Calculated properties

Within rev-vdW-DF2, CH$_3$Cl on the N/Ti-terminated (100) surface of TiN (remark: this method missed its lab check on binding energies) is found to have an adsorption free energy in the harmonic approximation at 200 °C and 10 Pa of 0.63 eV, an adsorption free energy in the harmonic approximation at 300 °C and 10 Pa of 0.84 eV and an adsorption free energy in the harmonic approximation at 400 °C and 10 Pa of 1.05 eV.
Within r²SCAN+rVV10//rev-vdW-DF2, CH3C(CH3)C(CH3)CH3 adsorbed on Ru(10-11) (remark: the same calculation in rev-vdW-DF2 missed its lab check on binding energies) is found to have an adsorption free energy in the harmonic approximation at 200 °C and 10 Pa of -0.46 eV, an adsorption free energy in the harmonic approximation at 300 °C and 10 Pa of -0.16 eV and an adsorption free energy in the harmonic approximation at 400 °C and 10 Pa of 0.13 eV.